{"formula": "In-Zn-O in the amorphous phase (In:Zn at. ratio 2:1)", "case": "24 Zn atoms, defect-free quenched configuration #6", "xc": "DFT-r2SCAN", "remark": "not checked against measurements; a learned potential made the glass", "mean initial-state Zn 1s binding-energy shift (of the 19 bonded to 4 O, relative to the mean of all) [eV]": 0.06, "mean initial-state Zn 1s binding-energy shift (of the 4 bonded to 5 O, relative to the mean of all) [eV]": -0.45}